Calculated properties

Crystal & Space group & Theory & Real permittivity ε′ at 633 nm & Im(ε) at 633 nm \\
\hline
MnWTa4 & P4/mmm & r2SCAN meta-GGA & 3.5 & 27 \\
Hf2Ag3In2 & C2/m & r2SCAN meta-GGA & -0.76 & 22 \\
InZn5Hf6 & Immm & r2SCAN meta-GGA & -0.07 & 19 \\
Sc3RuPt2 & P-3m1 & r2SCAN meta-GGA & -4.0 & 8.7 \\
ZnVTi2 & P4/mmm & r2SCAN meta-GGA & 3.7 & 19 \\
HfBaSe3 & C2221 & r2SCAN+rVV10 & 8.5 & 1.6 \\
Ca5Si4 & C2/m & r2SCAN meta-GGA & 13 & 12 \\
Ga6MnLa2 & Fm-3m & r2SCAN meta-GGA & -1.7 & 22 \\
Heusler AlMnAu2 & - & r2SCAN meta-GGA & -6.6 & 9.2 \\
Sr2RuZn6 & P-3m1 & r2SCAN meta-GGA & -6.0 & 20 \\
Ta2NbC2 & C2/c & r2SCAN meta-GGA & 5.4 & 22 \\
ZrMgAs & P4/nmm & r2SCAN meta-GGA & 6.5 & 13 \\